crystal & space group & case & functional & remark & surface energy σ [J/m^2] \\
\hline
L12 LaTl3(111) surface & Pm-3m & 8.3 Å thin film & PW91 & doubtful: it includes the strain energy of another functional's geometry & 0.56 \\